According to TASK, antifluorite K2O in Fm-3m has a theoretical band gap of 4.40 eV.
According to BEEF-vdW, tetragonal Ti2W2Ta in I4/mmm, No. 139 has a theoretical band gap of 0.00 eV.